According to HSE, KCuS (space group P21/m) has a volume of 32 Å³ per atom.
At the r²SCAN level, TiZn7 (space group Fm-3m, no. 225) shows a density of 7.14 g/cm³, an energy above competing phases of 62 meV/atom, a cohesive energy of 1.92 eV/atom and a states at Fermi level of 0.56 per eV per atom.
At the r²SCAN level, BeCCa (space group P63/mmc, no. 194) shows a density of 2.74 g/cm³, a cohesive energy of 4.50 eV/atom and a states at Fermi level of 0.10 per eV per atom.
At the the Bethe-Salpeter equation (on r2SCAN's bands) level, Br2H3NSn (space group Cm, no. 8) shows a binding energy of the lowest singlet exciton by the Bethe-Salpeter equation of 0.523 eV, a height of the first bright exciton above the lowest singlet of 0.000 meV, a total oscillator strength of the first bright exciton of 5.31 per nm³, a best-polarised oscillator strength of the first bright exciton of 15.9 per nm³ and a height of the lowest singlet exciton above the lowest triplet of 569.3 meV.
According to HSE, brucite Mg(OH)2 (space group P-3m1) has a theoretical band gap of 6.5 eV.
According to r²SCAN, Li2TaVO6 (space group R3) has an electronic permittivity by r2SCAN of 5.33.
At the r²SCAN level, Li2Pt (space group P6/mmm, no. 191) shows a density of 8.68 g/cm³, an energy above competing phases of -53 meV/atom, a cohesive energy of 3.50 eV/atom and a states at Fermi level of 0.22 per eV per atom.
At the r²SCAN level, YNi2RhPt2 (space group Cmmm) (remark: the magnetic order is undecided) shows a magnetic moment of 0.0 μB per atom.
At the r²SCAN level, BaF6KLiZn (space group F-43m, no. 216) shows a magnetic moment of 0.0 μB per atom.
At the r²SCAN level, defect chalcopyrite cadmium indium telluride shows an electronic permittivity by r2SCAN of 8.46.
At the Boltzmann equation in PET-MAD, on a structure that the potential relaxed and DFT didn't level, HgSc2S4 (space group Fd-3m) (temperature: 300, grain: 50) shows a mean lattice thermal conductivity at 300 K by the Boltzmann equation in a learned potential of 2.17 W/(m K), a lattice thermal conductivity in its best direction at 300 K by the Boltzmann equation in a learned potential of 2.17 W/(m K), a lattice thermal conductivity in its worst direction at 300 K by the Boltzmann equation in a learned potential of 2.17 W/(m K), a ratio of the best direction's lattice thermal conductivity to the worst's at 300 K by the Boltzmann equation in a learned potential of 1.00, a mean lattice thermal conductivity with one isotope of each element at 300 K by the Boltzmann equation in a learned potential of 2.17 W/(m K) and a mean width of the phonons, as a share of their frequency, at 300 K by the Boltzmann equation in a learned potential of 2.3 %.
At the r²SCAN level, TaVH3 (space group Cmme) shows a largest atomic moment of 0.89 μB, a magnetisation of 0.00 T, a size of the spin polarisation at Fermi level of 0.0 % and a lead of parallel spins over the best other order of -35 meV per magnetic atom.
According to r²SCAN, NaPd2Si2 (space group I4/mmm, no. 139) has a formation energy of -0.5 eV per atom.
According to r²SCAN, PoSTc (space group F-43m, no. 216) has a volume of 23 Å³ per atom.
At the r²SCAN level, Br3FK2Pd (space group Amm2, no. 38) shows a density of 3.72 g/cm³, an energy above competing phases of 18 meV/atom and a cohesive energy of 3.11 eV/atom.
At the r²SCAN level, GeOsS (space group P21/c, no. 14) shows a density of 10.13 g/cm³ and a cohesive energy of 5.22 eV/atom.
According to vdW-DF3-opt2, antimonyl iodide (SbOI) (space group Cmce, no. 64) has a formation energy of -0.9 eV per atom.
At the r2SCAN, with a core hole level, InNdNi4 (space group F-43m, no. 216) (element: Ni) shows a mean Ni 2p3/2 binding energy with a core hole of 852.13 eV and a range of the Ni 2p3/2 binding energies over the sites of 0.00 eV.
At the r²SCAN level, Mg4Pt3 (space group P4/mmm, no. 123) shows a formation energy of -0.8 eV per atom.
According to r²SCAN, LiMgSb (space group Pnma, no. 62) has an electronic permittivity of 9.39.
At the r²SCAN level, B4 magnesium monosulfide shows a hydrostatic piezoelectric coefficient of 1.3 pC/N, a least principal strain coefficient in a field along the polar axis of -5.7 pC/N, a largest piezoelectric shear coefficient of 16.1 pC/N and a largest coupling of a shear thickness vibration of 9.5 %.
According to r²SCAN, beta-dialuminium titanium pentaoxide (space group Cmcm, no. 63) (temperature: 300, grain: 20) has a lattice thermal conductivity in its best direction at 300 K by the Boltzmann equation in r2SCAN of 13.28 W/(m K), a mean lattice thermal conductivity with one isotope of each element at 300 K by the Boltzmann equation in r2SCAN of 12.55 W/(m K), a share of the heat-carrying phonons' scattering that is by four-phonon collisions at 300 K by the Boltzmann equation in r2SCAN of 9 % and a free path beyond which half of the heat is carried at 300 K by the Boltzmann equation in r2SCAN of 100.9 nm.
According to r2SCAN+D4 with independent particles and r2SCAN+D4's gap, where absorption reaches 1 per μm, zirconium chloronitride (ZrNCl) (space group P4/nmm, no. 129) (remark: by direct transitions alone, 0.34 eV above the indirect gap) has a photon energy at which absorption reaches 1 per μm of 3.00 eV.
According to PBEsol, fully quasi-harmonic, AcPt (space group Pnma) has a mean linear thermal expansion at 300 K in the full quasi-harmonic approximation by PBEsol of 12.0 10⁻⁶/K.
At the r²SCAN level, B4BeFe2Mn2 (space group Immm, no. 71) shows a largest atomic moment of 2.72 μB, a magnetisation of 0.00 T, a size of the spin polarisation at Fermi level of 0.0 % and a lead of parallel spins over the best other order of -13.3 meV per magnetic atom.
According to r2SCAN+rVV10, InReO4 (space group I41/a) has a volume of 17 Å³ per atom.
At the a learned potential, which relaxed it where DFT didn't level, B2Be2Ta (space group I4/mmm, no. 139) shows a volume, as a learned potential alone relaxes it of 8.50 Å³ per atom, a formation energy, as a learned potential alone relaxes it of -0.429 eV per atom and an energy above rivals, as a learned potential alone relaxes it of 32 meV per atom.
According to r²SCAN, CuK2Se4V (space group Fddd, no. 70) has a density-of-states mass of the electrons of 2.436 mₑ, an electron mass in the lightest direction of 1.41 mₑ, an electron mass in the heaviest direction of 7.01 mₑ, an electrons' distance to the next band at their edge of 0.06 eV, a density-of-states mass of the holes of 2.098 mₑ and a hole mass in the lightest direction of 0.795 mₑ.
According to HSE06+D3, Ga2H4N2Te11 (space group P1, no. 1) has a theoretical band gap of 1.2 eV.
At the r²SCAN level, K2LiNaO8S2 (space group P3, no. 143) shows a magnetic moment of 0.0 μB per atom.
According to r2SCAN, from the optical spectrum, GaPdZr (space group P-62m, no. 189) has a plasma energy of the free electrons of 2.72 eV.
At the GGA-PBEsol level, HfN3Zr2 (space group R-3m, no. 166) shows a logarithmic mean energy of the phonons that couple of 33.2 meV, a London penetration depth without defects of 53 nm, a coherence length without defects of 148 nm, a spread of the superconducting gap over the Fermi surface of 36 % and a product of λ and the phonons' mean square energy of 985 meV².